Computed values

As1 Se2 (space group C2/m, #12), atomically thin sheet, 1 monolayer / vdW-DF2 / VBM depth below vacuum 5.25 eV
Mg5 Zr4 (space group I4/mmm, #139) / EAM (force field) / G_VRH 27.82 GPa / isotropic Young's modulus in the Voigt–Reuss–Hill (VRH) scheme 74.83 GPa / C11 118.8 GPa / C12 40.92 GPa / C13 78.04 GPa / C33 100.8 GPa
K1 Li2 Na1 S2 (space group P4mm, #99), neutral antisite potassium on the sodium sublattice, 24-atom simulation cell / r2SCAN / average outward movement of the atoms coordinating the defect site 0.022 Å / largest displacement of a host atom 0.084 Å
C1 N1 V1 Zr1 (space group R-3m, #166), neutral carbon vacancy, 32-atom simulation cell / r2SCAN / average outward movement of the atoms coordinating the defect site 0.102 Å / largest displacement of a host atom 0.188 Å
Hf1 N3 Nb1 Ti1 (space group P3m1, #156), sulfur-on-nitrogen substitution (next to 3 Hf and 3 Nb), 1 of 27 replaced / HSE12s (remark: doubtful: the result may have an error that comes from the set-up or the analysis) / DOS near E_F (about ±0.4 eV) 0.321 states/eV per atom
Pt3 Sn4(001) surface (space group C2/m, #12), t_film = 10.8 Å / r2SCAN+SOC / workfunction 4.60 eV
wolframite-type MgWO4 (space group P2/c), Sc substituting for W, 1 in 4 / vdW-DF-cx (remark: doubtful: it includes the strain energy of another functional's geometry) / substitution energy E_sub 3.76 eV
Y2Ni4Ge3Si (space group P-4m2), Pt substituting for Ni (site 2 of 3), 1 in 16 / HSE06 (remark: doubtful: it includes the strain energy of another functional's geometry) / substitution energy E_sub -0.85 eV
Cd1 Hg1 S3 Zn1 (space group Cc, #9) / rev-vdW-DF2 (remark: doubtful: it includes the strain energy of another functional's geometry) / enthalpy of formation -0.58 eV atom⁻¹
Cs2 Li1 Sb1 (space group Cmcm, #63) / PBEsol / Debye characteristic temperature from elastic data 113.5 K
Ba12Al2Zn (space group I4/m) / r2SCAN+SOC / DOS near E_F (about ±0.4 eV) 1.034 states/eV per atom
La6P5S (space group C2/m), (010) surface, 12.6 Å film / optB88-vdW (remark: doubtful: it includes the strain energy of another functional's geometry) / E_surf 1.54 J m⁻²